Calculated properties

At the LDA level, delta-WN ([1-100] axis strained uniaxially by +0.8%) shows a lowest optical phonon frequency at Γ (imaginary shown as negative) of 497.0 cm⁻¹.

At the LAK level, cubic LaB6 (lanthanum boride) (Pm-3m, No. 221) shows a lowest optical phonon frequency at Γ (imaginary shown as negative) of 186.9 cm⁻¹.